{"formula": "AlPt", "sg": "P213", "case": "substrate-free layer, 0.84 nm thick, parallel to the (111) plane, 12 atomic layers, unlike faces with the top one Pt-terminated and cut 0.87 Å above the next Al layer, 300 K, current along [1-21]", "xc": "DFT-r2SCAN", "remark": "not checked against measurements", "G_ball/W [G₀/nm]": 3.47, "specific ballistic conductance Gb/A [×10¹⁵ S/m²]": 0.319, "(G_bal/A)/(G_bal/A)_bulk": 1.59, "CRTA conductivity divided by the bulk value at identical τ": 0.866}
{"formula": "Y in place of Hf paired with a vacancy of O at the 180° domain wall on (100) in polar orthorhombic (Pca21) HfO2", "case": "with the tetragonal pattern reversed and the polar layers in register, charge +1, defect at (0, 0, 0) and (-0.25, -0.25, 0.25) of the non-polar parent's cell, 3-fold O site, one defect per 51 Å² of wall", "xc": "PBEsol on r²SCAN+rVV10 geometries", "remark": "not checked against measurements; the wall slides freely from some places; the wall is held partway through a step, so it depends on the defects' spacing; uncorrected for its images' field, which can attract the wall", "binding energy between defect and domain wall, Eb > 0 for attraction [eV]": 1.065}
{"formula": "amorphous In-Ga-Zn oxide (In:Ga:Zn = 2:1:2)", "case": "In atom (bonded to 5 O at 2.12 to 2.25 Å), defect-free, quenched sample 2", "xc": "DFT-r2SCAN", "remark": "such values missed their lab check, which had only other elements; a learned potential made the glass", "¹¹⁵In quadrupolar coupling constant C_Q [MHz]": -179, "EFG asymmetry parameter η": 0.71}
{"formula": "isolated neutral Nb–Hg atom pair", "case": "lowest electronic state found, spin-unrestricted", "xc": "scalar-relativistic r²SCAN", "net number of unpaired electrons at 2.6 Å": 5, "net number of unpaired electrons at 2.8 Å": 5}
{"formula": "isolated slab of 9 cation layers cleaved from bulk rutile TiO2 (P42/mnm) along the (001) plane", "case": "bare", "xc": "r²SCAN+rVV10", "remark": "not checked against measurements", "mean effective coordination number CN_eff for cation plane 1 from the top surface and its counterpart from the bottom surface": 3.9, "mean effective coordination number CN_eff for cation plane 2 from the top surface and its counterpart from the bottom surface": 5.2, "mean effective coordination number CN_eff for cation plane 3 from the top surface and its counterpart from the bottom surface": 5.4, "mean effective coordination number CN_eff for cation plane 4 from the top surface and its counterpart from the bottom surface": 5.5, "mean effective coordination number CN_eff for cation plane 5 from the top surface and its counterpart from the bottom surface": 6.0}
{"formula": "Ruddlesden-Popper Sr2TiO4 with 2 Hf for Ti in 4 formula units", "case": "lowest arrangement found, stress-free, space group P21/c, the ideal Ruddlesden-Popper cell's axes a ≤ b", "xc": "r²SCAN+rVV10", "remark": "this method missed its lab check", "frequency of the soft mode polarized along a [cm-1]": 129, "polar soft-mode frequency ωSM along b [cm-1]": 129, "frequency of the soft mode polarized along c [cm-1]": 225, "proportion of the ionic dielectric response along a arising from the soft phonon": 0.22, "fraction of the b-axis ionic permittivity due to the soft mode": 0.22, "fraction of the c-axis ionic permittivity due to the soft mode": 0.16}
{"formula": "LaAlO3 in the amorphous state", "case": "reaction La-O + H2O → La-OH + H-O of one molecule with one La-O bond, at one 2.5 Å bond picked as typical, with the attacked La bonded to 8 O, and the leaving O to 1 Al and 3 La at angles of 92°, 98° and 104° to the bond", "xc": "r²SCAN+rVV10", "remark": "a learned potential made the glass; other bonds change too; rough, as the saddle's unstable mode wasn't resolved; the attacked bond doesn't fully break; a higher saddle may lie on the way", "transition-state ΔZPE with respect to the free molecule and the bare glass [eV]": 0.05}
{"formula": "tetragonal P42/nmc HfO2 with Y substituting 12.5% of the cation sites and charge-compensating vacancies on 3.12% of the O sites", "case": "clamped to the polar phase's (111) plane at +2% biaxial strain, in its own lowest orientation, one quasi-random Hf28Y4O62 cell", "xc": "DFT (LDA)", "remark": "the same calculation in r2SCAN+rVV10 missed its lab check; the tetragonal cell is distorted, and is tetragonal only on average", "mean strain-clamped static permittivity, electronic plus ionic": 36.9, "zero-frequency out-of-plane permittivity, strain-clamped, with the fourfold axis roughly 55° from the film normal": 27.1, "minimum principal value of the static relative permittivity tensor at fixed strain": 24.9, "intermediate principal static dielectric constant at constant strain": 30.7, "greatest principal value of the static relative permittivity tensor at zero strain change": 54.9}